{"compound": "hydroxylated monoclinic HfO2(-111) surface (2.3 terminal OH/nm², 2.3 bridging OH/nm²)", "system": "O atom (bonded to C and Si, and to Hf of the surface) of intact adsorbed SiMe3(OMe), adsorbed at a surface density of 0.76 × 10¹⁴ per cm²", "method": "HSE06 ΔSCF on r²SCAN+rVV10 geometries", "remark": "its lab check passed, but had no case like this; at best metastable, as a reacted form is lower", "core-level O 1s binding energy (from the vacuum level of the adsorbate-free surface, calibrated to one measured line) [eV]": 538.11, "core-level O 1s binding-energy shift (relative to the substrate's own line) [eV]": 2.92}